Calculated properties

Task: estimate the r2SCAN result for Ba2BiGaO6 (space group R-3m).
Answer: V/N 14.7 Å³/atom

Task: estimate the r2SCAN result for CsCl-type GdAg.
Answer: d ln M/d ln V 0.05 and B 67.7 GPa

Q: What does r2SCAN give for the Ag-In compound Ag₈In₃ (space group C2/m)?
A: The C11 is 123 GPa, the C12 is 86.1 GPa, the C13 is 65.0 GPa, the C22 is 102 GPa, the C23 is 82.9 GPa and the C33 is 122 GPa.

Task: estimate the r2SCAN result for Hf₆WSb₂ (hafnium tungsten antimonide) (space group P6̄2m).
Answer: absorption cross section per unit volume of a small sphere in water from 400 to 700 nm 14 μm²/μm³ and absorption cross section per unit volume of a small sphere in water from 700 to 1350 nm 4.7 μm²/μm³

Task: estimate the r²SCAN+rVV10 result for C₁₆H₁₀Cl₄O₆Zn (space group P1̄).
Answer: ΔHf -0.38 eV per atom

Task: estimate the r2SCAN result for rubidium scandium double tungstate (space group P3̄m1).
Answer: computed minimum direct energy gap 4.68 eV and computed band-gap energy (incl. SOC) 4.54 eV

Q: What does r²SCAN+U give for KBaNpO₄ (potassium barium neptunium oxide) (space group I4mm)?
A: The total magnetic moment per atom is 0.00 Bohr magnetons per atom.

Task: estimate the r2SCAN result for titanium nitride fluoride (space group P4/nmm).
Answer: ΔHf -2.50 eV per atom

Q: What does r²SCAN+rVV10 give for CaMgCdCl₆ (calcium magnesium cadmium chloride) (space group P3̄1c)?
A: The number of electrons in occupied 4d states per Cd atom is 10, the occupied Cd 4d band center relative to the valence band maximum is -6.33 eV, the number of electrons in occupied 3p states per Cl atom is 5.7 and the occupied Cl 3p band center relative to the valence band maximum is -1.32 eV.

Task: estimate the HSE06 result for Cs₂Rb₂P₂O₇ (space group C2/m).
Answer: computed minimum direct energy gap 6.18 eV and computed band-gap energy (incl. SOC) 6.18 eV

Q: What does r2SCAN give for Nb14RhGa (space group Cmmm)?
A: The imaginary dielectric function ε2 (interband only) at 3 eV is 18 and the imaginary dielectric function ε2 (interband only) at 5 eV is 16.

Task: estimate the r2SCAN result for Y₅CuS₄ (yttrium copper sulfide) (space group C2/m).
Answer: C11 139 GPa, C12 71.8 GPa, C13 48.7 GPa, C22 156 GPa, C23 39.8 GPa and C33 160 GPa

Task: estimate the r2SCAN result for the Nb-Rh-Ir-In compound NbRhIrIn (space group I4̄m2).
Answer: Nb 4d partial density of states at the Fermi level per eV per Nb atom 0.63, Rh 4d partial density of states at the Fermi level per eV per Rh atom 0.35, Ir 5d partial density of states at the Fermi level per eV per Ir atom 0.26, In 5s partial density of states at the Fermi level per eV per In atom 0.004 and In 5p partial density of states at the Fermi level per eV per In atom 0.10

Task: estimate the r2SCAN result for Hf₂Cr₃Si₄ (hafnium chromium silicide) (space group P2₁/c).
Answer: total magnetic moment per atom 0.00 Bohr magnetons per atom

Task: estimate the r2SCAN result for Ca₂MnPt₇P₃ (calcium manganese platinum phosphide) (space group I4̄m2).
Answer: ΔHf -0.97 eV per atom

Q: What does r²SCAN+U give for Cs₂Cu(CO₃)₂ (space group Fdd2)?
A: The average Bader volume of Cs is 36.2 Å3, the average Bader volume of Cu is 12.3 Å3, the average Bader volume of C is 3.3 Å3 and the average Bader volume of O is 15.9 Å3.

Q: What does r2SCAN give for Mn₂Rh₄GaGe (manganese rhodium gallium germanide) (space group R3̄m)?
A: The imaginary dielectric function ε2 (interband only) at 0.5 eV is 13, the imaginary dielectric function ε2 (interband only) at 0.75 eV is 24, the imaginary dielectric function ε2 (interband only) at 1 eV is 28, the imaginary dielectric function ε2 (interband only) at 1.25 eV is 25, the imaginary dielectric function ε2 (interband only) at 1.5 eV is 22 and the imaginary dielectric function ε2 (interband only) at 2 eV is 19.

Task: estimate the r2SCAN result for the Y-Rh-Au-Al compound Y₂RhAu₃Al₄ (space group P4̄m2).
Answer: R at λ = 450 nm 44 %, R at λ = 550 nm 47 %, R at λ = 633 nm 57 % and R at λ = 650 nm 59 %

Q: What does r²SCAN+U give for CoMnSc₂O₆ (cobalt manganese scandium oxide) (space group P2₁/c)?
A: The average spin moment per Co atom including induced moments is 3 μB and the average spin moment per Mn atom including induced moments is 3 μB.

Q: What does r2SCAN give for Ag₂AuGe (silver gold germanide) (space group C2/c)?
A: The bare intraband plasma frequency ħω_p is 6.85 eV, the minimum Drude plasma frequency over polarization directions is 5.69 eV, the lowest plasmon frequency is 10.85 eV, the plasmonic quality factor −ε1/ε2 at 633 nm is 1.0, the fraction of incident sunlight absorbed by an opaque specimen is 25 % and the daylight transmittance of a 10 nm film is 27 %.

Task: estimate the r²SCAN+rVV10 result for InGeAsS (space group P3m1).
Answer: distance to the convex hull 56 meV/atom, crystal binding energy relative to isolated atoms 3.56 eV per atom and mass density 4.84 g/cm^3

Task: estimate the r²SCAN+rVV10 result for ordered BaSe₀.₂S₀.₈ (space group Immm).
Answer: modulus of elasticity in shear 25.9 GPa, E 65.3 GPa, Poisson's ratio (μ) 0.26, mass density 4.45 g/cm^3, B 45.3 GPa and universal anisotropy 0.99

Q: What does r2SCAN give for Sr₂Pt₃O₉ (strontium platinum oxide) (space group I23)?
A: The magnitude of the Pt spin magnetic moment with spin-orbit coupling is 0.21 μB and the net spin magnetisation including spin-orbit coupling is 1.68 μB per formula unit.

Task: estimate the r2SCAN result for Ti₈AlC₄ (titanium aluminum carbide) (space group I4/m).
Answer: number of electrons in occupied 3d states per Ti atom 2.8, DOS-weighted average of E − EF over occupied Ti 3d states -2.05 eV, number of electrons in occupied 3p states per Al atom 2.7, DOS-weighted average of E − EF over occupied Al 3p states -2.15 eV, number of electrons in occupied 2p states per C atom 3.4 and DOS-weighted average of E − EF over occupied C 2p states -3.48 eV